Calculated properties

formula	space group	method	constant-volume specific heat (Cv, 298 K) [J/g·K]
Cu2(PO4)(OH)	P21/c	r²SCAN	0.606
monoclinic Br6Rb2W	C2/m, No. 12	r2SCAN+U+rVV10	0.263
tetragonal AsMgNa	P4/nmm, No. 129	r²SCAN	0.573
orthorhombic GdO3Ti	-	r2SCAN+U	0.393
orthorhombic La2OS2	Pnma, No. 62	r²SCAN	0.317
rhombohedral B4LaMo3O12	R32, No. 155	r2SCAN+U	0.479
orthorhombic O9P2V2	Pbcn, No. 60	r2SCAN+U	0.675
monoclinic O6Si2Ti	C2/c, No. 15	r²SCAN	0.704
Co3Cr4(PO4)6	P-1	r2SCAN+U	0.622
poitevinite (CuSO4·H2O)	-	r²SCAN	0.725
Na2CN2	C2/m	r²SCAN	1.07
hexagonal Dy(OH)3	P63/m	r²SCAN	0.509
Sr5MnS6	C2/m	r2SCAN+rVV10	0.412
orthorhombic As2OSeSr5	Cmc2_1, No. 36	r2SCAN+rVV10	0.313
orthorhombic ordered Mg0.75Cd0.25O	Pmn2_1, No. 31	r²SCAN	0.604
TaPtGa	F-43m	r²SCAN	0.159
CsDyS2	R-3m	r2SCAN+rVV10	0.262
hexagonal CsI3V	P6_3/mmc, No. 194	r2SCAN+U+rVV10	0.216
orthorhombic F3NbO	Aem2, No. 39	r2SCAN+rVV10	0.597
tetragonal As4BeSn2Zn	I-4, No. 82	r²SCAN	0.297
CrSnF4	C2/c	r2SCAN+U	0.533
BaAg2SiSeS3	Cm	r²SCAN	0.328
CsAsF4	P21	r²SCAN	0.460
BiCdSe2Br	Pnma	r2SCAN+rVV10	0.217